Calculated properties

With DFT-r2SCAN, we obtain for orthorhombic ordered Ge1.5Si0.5C (Imm2, orthorhombic) a longest Si–X distance (X = first-shell neighbor) of 2.339 Å. With DFT-PBEsol, we obtain for MnFe14Si (Cmmm) (+0.75% uniaxial strain along [100]) a longest Si–X distance (X = first-shell neighbor) of 2.414 Å and an avg. transverse strain εT of -0.279 %.